DFT results

compound, space group, method, volume [Å³/atom]
Zn2Ni2O5, C2/m, r²SCAN+U, 10
Ga2SeS, R3m, r²SCAN+rVV10, 23
Ni2Al2O5, Pmma, r²SCAN+U, 9
ZnGaAsPo, R3m, r2SCAN, 27